DFT results

DFT (LDA) predicts that Mg/Ti co-substituted wurtzite AlN with cation-site fractions of 25% Mg and 25% Ti (zero external stress, random alloy modelled by one Al₂₄Mg₁₂Ti₁₂N₄₈ SQS) (remark: not checked against measurements) has a cell parameter a of 3.213 angstrom and a lattice parameter c of 4.950 angstrom.

rev-vdW-DF2 gives the band of the bend of H bonded to two Si (one mode per cell) at the reacting site after the step SiH2Cl* → SiH* + HCl(g) (at two bonded surface atoms (Ge-SiH2Cl and Ge-H)) on otherwise hydrogen-terminated Si(110) surface (lateral cell size 1.3 nm²) (remark: the product may have lower forms) a harmonic vibrational frequency of 647 1/cm.

r²SCAN+rVV10 gives HfO₂ (Pca2₁) doped with Si at 6.25% of the cation sublattice (film orientation (001), biaxial strain -3%, alloy model: one Hf₃₀Si₂O₆₄ SQS, domain state: single, tensor axes: 1 = long axis, 3 = P direction from the fluorite reference) (remark: not checked against measurements) an elastic modulus C44 of 99 GPa, an elastic modulus C55 of 107 GPa and an elastic modulus C66 of 150 GPa.

r²SCAN+rVV10 predicts that the band of the bend of OH bonded to two Al (the highest in wavenumber of 6 such; one mode per cell) on a-Al₂O₃ with 7.2 surface OH sites per nm² (lateral cell size 1.1 nm²) (remark: not checked against measurements; one small patch, and a learned potential made the glass) has an IR intensity per cell with the field normal to the surface of 24 km/mol.

BEEF-vdW on rev-vdW-DF2 geometries gives an ordered monolayer of the thiol C12H26S (R-SH → RS* + ½ H2, R = dodecyl) on bare Cu(100) surface (remark: not checked against measurements; without the metal adatoms that real thiolates bind; a small difference, which magnifies errors) a reaction energy per additional molecule as coverage goes from 3.94 to 4.51 nm⁻² (negative if favourable) of -2.0 eV and a reaction energy per additional molecule as coverage goes from 4.51 to 5.26 nm⁻² (negative if favourable) of -0.4 eV.

DFT (r2SCAN) predicts that an O atom (bonded to 2 Ga and 1 Zn; 2.90 Å from the defect) at an O vacancy holding two H (charge +2; as one H on metal and a hydroxyl; the missing O was bonded to 1 In, 1 Ga and 2 Zn; nearest metals Zn at 1.8 Å, Zn at 2.0 Å, Ga at 2.2 Å, In at 2.9 Å and Zn at 3.3 Å) in amorphous oxide with a metal composition of In:Ga:Zn = 2:1:2 (remark: such values missed their lab check; a learned potential made the glass) has a ¹⁷O quadrupolar coupling constant C_Q of 4.88 MHz and an EFG tensor asymmetry of 0.32.

r²SCAN-D4//ωB97X-D3(BJ) predicts that the formation of the WOBr⁺/O⁻ ion pair in electron collisions with free WO₂Br molecules (remark: not checked against measurements) has a 0 K thermochemical limit for the reaction of 14.17 eV.

optB88-vdW//rev-vdW-DF2 predicts that the elementary step CCHCHCHCO* + * → CHCHCHC* + CO* on Rh(111) (remark: not checked against measurements) has a ΔE of reaction with adsorbates at infinite separation of -0.60 eV.

DFT (PBEsol) predicts that V₂B₃ in Cmcm (crystal structure from r2SCAN, cell edges c, a, b in order of increasing length) has a Sharvin conductance per unit area through the (111) plane of 0.774 ×10¹⁵ S/m².

rev-vdW-DF2 predicts that SiH₃-covered Ru(0001) (simulation cell of 1.02 nm² in the surface plane) (remark: a forced packing, past saturation) has an average formation energy per adsorbate at a coverage of 7.9 nm⁻², relative to gas-phase SiH₄ and H₂ of -1.65 eV.

LAK on r²SCAN geometries predicts that a Zn atom (bonded to 4 O; 2.52 Å from the defect) at interstitial H (charge +1; as a hydroxyl; nearest metals Zn at 2.5 Å, Zn at 2.5 Å, In at 2.8 Å, In at 2.9 Å and In at 3.1 Å) in non-crystalline In-Zn oxide of metal composition In:Zn = 1:1 (remark: such values missed their lab check; a learned potential made the glass) has a C_Q(⁶⁷Zn) of 25.9 MHz.

DFT (r2SCAN) gives an O atom (bonded to 1 In and 3 Zn; 3.32 Å from the defect) at an O vacancy holding one H (charge -1; as H on metal; the missing O was bonded to 1 In, 1 Ga and 2 Zn; nearest metals Zn at 1.8 Å, In at 2.0 Å, Ga at 2.2 Å, Zn at 2.3 Å and In at 3.4 Å) in amorphous InGaZnO₄ quenched at 270 K/ps (remark: not checked against measurements; a learned potential made the glass; it may ionize in a larger cell; metals trap two of the electrons, and in HSE06 such forms are almost never as stable as charge +1; includes a lasting rearrangement of the glass; without the cell's charged background, about 0.2 eV higher per unit of positive charge; with the core hole its sign may differ) an O 1s binding energy shift without final-state effects, relative to the O average in the defect-free film of -0.42 eV and an O 1s BE shift (initial state only, same atom, defective minus pristine) of -0.22 eV.

DFT (r2SCAN) predicts that Al,Nb-codoped polar orthorhombic HfO₂ (Pca2₁) with 6.25% Al and 6.25% Nb on the cation sites (zero external stress, random alloy modelled by one Hf₂₈Al₂Nb₂O₆₄ SQS) has a mean strain-clamped static permittivity, electronic plus ionic of 23.3, a low-frequency dielectric constant along [100], the long axis, at constant strain of 19.4, an ε_22^S (static) of 25.6 and a clamped static relative permittivity along the polar axis c of 24.9.

RPBE on rescaled r²SCAN geometries predicts that an unsupported (110) film with a thickness of 1.13 nm, made of copper dialuminide in I4/mcm (11-atomic-layer slab, Al-terminated on both sides, unrelaxed spacing of 0.77 Å to the subsurface Cu layer) (remark: not checked against measurements) has a per-atom excess energy E_exc vs. bulk (0 K, extra atoms vs. Cu metal) of 0.131 eV per atom and an excess energy normalised by nominal surface area (T = 0 K, extra atoms referred to copper metal) of 0.79 J/m^2.

r²SCAN+rVV10 predicts that MoO2Cl2 adsorbed on a full inhibitor layer of trimethoxy(propyl)silane (bound by Si(nPr)(OMe)3 → SiC5H13O2* + CH2O* + ½ H2; 2.0 per nm²) on bare Mo(110) (1.54 nm² cell) (remark: it binds more strongly between the inhibitors; the adsorbed precursor is ionized, so this holds only at about one per cell) has a smallest separation between an Mo atom of the molecule and an H atom of an inhibitor of 3.06 angstrom, a precursor Mo height relative to the top of the undisturbed layer (highest heavy atom) of 0.1 angstrom and a net QTAIM (Bader) charge of the adsorbed species of -0.60 e.

PBE0-D3(BJ)//ωB97X-D3(BJ) predicts that the gas-phase dissociative ionization e⁻ + PO(OH) → P(OH) + O⁺ + 2 e⁻ (remark: not checked against measurements) has a 0 K thermochemical limit for the reaction of 20.67 eV.

DFT (PBEsol) gives wurtzite AlN containing 33.3 at.% scandium relative to total cations (zero external stress, random alloy modelled by one Al₃₂Sc₁₆N₄₈ SQS) a piezoelectrically stiffened longitudinal sound velocity along the c axis of 8.48 km/s.

r²SCAN+rVV10 gives wurtzite GaN containing 41.7 at.% scandium relative to total cations (single-domain (0001) epitaxial film, 0% biaxial strain, alloy modeled by one Ga₂₈Sc₂₀N₄₈ SQS) (remark: not checked against measurements) an elastic modulus C11 of 275 GPa, an elastic modulus C12 of 143 GPa, an elastic modulus C13 of 129 GPa, an elastic modulus C33 of 201 GPa and an elastic modulus C44 of 76 GPa.

optB88-vdW//rev-vdW-DF2 predicts that the (101̄1) surface plane of tantalum disilicide in P6₄22 (outer planes as cut: TaSi/Si/Si/Si at depths of 0.0/0.5/1.1/1.2 Å) (remark: not checked against measurements) has a γ_surf (at mid-range chemical potentials) of 2.27 J/m^2.

DFT (r2SCAN) predicts that interstitial O in non-crystalline In-Ga oxide of metal ratio In:Ga = 1:2 (at a site where it rests at charge 0 as a peroxide ion, with O bonded to Ga at 1.82 Å, and O bonded to Ga at 1.81 Å, Ga at 2.22 Å) (remark: a learned potential made the glass; not checked against measurements, and a related check on crystals missed; a single hole may be bound too weakly; one site in one model; includes a lasting rearrangement of the glass; a lower form of another sort isn't counted) has an acceptor level (0/-) below E_c of 0.80 eV and an acceptor level (0/-) above E_v of 0.97 eV.

PBEsol ΔSCF on r²SCAN geometries predicts that an O–H defect pair (O_N–Hᵢ) in sinoite (disilicon dinitride oxide) (charge 0, atom: N with 3 Si at 1.70 to 1.71 Å, 4.1 Å from the defect) (remark: such values missed their lab check) has a ΔE_B(N 1s) relative to the perfect crystal of -0.17 eV.

r²SCAN+rVV10//rev-vdW-DF2 predicts that the reaction Ta(NH3)I3* → Ta(NH2)I3* + H* on N-terminated ε-TaN(10-11) (remark: the same calculation in rev-vdW-DF2 missed its lab check; further bonds break past the saddle) has an activation energy (E_a) relative to the adsorbed reactant state of 0.66 eV.

r²SCAN+rVV10 gives the reaction SiH2CH3* + H* → SiH2* + CH4(g) (elimination from an adsorbed fragment; the group's CH3 leaves with the other site's H) at the two atoms of one dimer (Ge-SiH2CH3 and Ge-H) on hydrogen-passivated (2×1) reconstruction of the silicon (001) surface, outside the reaction site (2.36 nm² slab cell) (remark: not checked against measurements) a best-site reaction energy, products separated of 0.95 eV.

r²SCAN with HSE06 band edges + a polaron self-interaction correction gives Gd on Ga's site in α-Ga2O3 in R-3c (remark: the host's gap may be too narrow; 4f levels left out) a donor level (+/0) above E_v of 0.89 eV and a donor level (+/0) below E_c of 3.74 eV.

HSE06 (partly with r²SCAN force constants) + T-matrix and Boltzmann transport gives a substitutional P impurity at the As site (P_As) in zinc-blende gallium(III) arsenide (charge-neutral) (remark: the same calculation in r2SCAN missed its lab check) a defect concentration giving Δκ_L/κ_L,0 = −10% at 300 K of 7.6e+19 per cm³.

B2GP-PLYP-D3(BJ)//ωB97X-D3(BJ) gives the gas-phase dissociation Ge(vinyl) → Ge + C2H3 (remark: not checked against measurements; an atom's spin-orbit lowering may be too small) a ΔE_diss(0 K) of 3.06 eV.

LAK + Landauer transport predicts that Zn on the Si site at the (110) twin boundary in MnP-type NiSi (solute coverage of 1.47 nm⁻²) (remark: the same calculation in r2SCAN missed its lab check on pure metals' clean boundaries; may not be converged) has a ΔRA relative to the clean boundary of 0.050 fΩ m², an areal resistance of 1.24 fΩ m², an average reflection probability R of 42.6 % and a Landauer conductance divided by cross-sectional area of 0.3437 ×10¹⁵ S/m².

a collision-limit estimate on PBE0-D3(BJ) with Lindemann falloff predicts that the gas-phase reaction Cu(P(CH3)3)(acac) → Cu(P(CH3)3) + acac (acac: acetylacetonate) (remark: not checked against measurements) has a lg(k_upper / s⁻¹) at 300 °C, 100 Pa of N₂ of -17.4.

r²SCAN+rVV10 predicts that the reaction O-[C4H12NSi]* + HfCl4 → O-HfCl3* + [C4H12NSi]Cl at a full inhibitor layer of bis(dimethylamino)dimethylsilane (bound by SiMe2(NMe2)2 + H* → SiC4H12N* + C2H7N; 1.7 per nm²), less one molecule per cell, on amorphous HfO2 with 6.7 OH per nm² (1.19 nm² cell) (remark: not checked against measurements; from a constrained structure, not a true saddle; one patch of a glass that a learned potential made; other bonds change too) has an E_TS − E(separated reactants) of -0.32 eV and an activation barrier relative to the adsorbed state of 1.83 eV.

DFT (r2SCAN) predicts that slip by 1/6[11-2] on (111) in AlAs in F-43m (in the glide set, under 2% tensile biaxial strain in the plane) has a slip vector magnitude of 2.365 angstrom.

DFT (r2SCAN) predicts that the anion-plane coherent twin interface on (111) in scandium mononitride in Fm3̄m (remark: not checked against measurements) has a fault energy per unit area of 1296 mJ/m².

rev-vdW-DF2//r²SCAN+rVV10 gives ZrCp(NMe2)3 adsorbed on amorphous Si3N4 with 4.3 NH2 and 4.3 NH per nm² (adsorbed without dissociation, 0.86/nm²) (remark: not checked against measurements; partly dissociated, with a bond stretched by over 18%; one small patch, and a learned potential made the glass; the surface is metastable, as it has a lower form; a bond of the surface opens) an E_slab+ads − E_slab − E_ads,free of -1.39 eV.